First-principles data

formula	symmetry	system	theory	remark	result
ScAl₃O₆	R3, rhombohedral	-	revPBE	-	computed band gap 5.12 eV
MnFeSb	P4/nmm, tetragonal	-	r²SCAN	doubtful: it includes the strain energy of another functional's geometry	formation energy 0.07 eV per atom
hcp Cu	-	ε_biax = +1% in the (0001) plane	GFN1-xTB (tight binding)	-	energy relative to the unstrained cell 0.995 meV/atom; mean in-plane stress, positive in tension 1.019 GPa
4H-SiC	-	under 5 GPa pressure	PET-MAD-S 1.6 (machine-learned potential)	-	lowest optical phonon at the zone centre (negative if imaginary) 191.2 cm⁻¹
FeCoNi₂	Pmma, orthorhombic	ε_biax = -0.8% in the (001) plane	PBEsol	-	density of states within about 0.2 eV of the Fermi level 0.713 states/eV per atom; spin polarisation near the Fermi level -51.35 %; largest spin moment on one atom 2.671 μB; energy relative to the unstrained cell 2.093 meV/atom; mean in-plane stress, positive in tension -3.760 GPa
B2 CsH	-	-	LDA	-	electron effective mass 0.33 electron masses
InAg₇O₄	R3̄m, rhombohedral	-	mBJ	-	hole mass (harmonic mean over directions) 0.409 m_e
rhombohedral LaAlO3	R-3c	+3% biaxial strain in the (0001) plane, other dimensions held	LDA	-	lowest optical phonon at the zone centre (negative if imaginary) 65.38 cm⁻¹